DFT results

crystal, system, functional, remark, "transition-state energy relative to that on the clean surface, both referenced to the gas phase [eV]"
the reaction CoCp(CO)2* → CoCp(CO)* + CO* on Si-terminated CoSi2(111) precovered with 6.1 I per nm², 1.49 nm² cell, r²SCAN+rVV10//rev-vdW-DF2, "the same calculation in rev-vdW-DF2 missed its lab check on clean surfaces' barriers; the layer rearranges into a higher form than its reference, and a lower one may exist; the search may have missed a lower arrangement of the layer; it binds differently on the clean surface", 0.78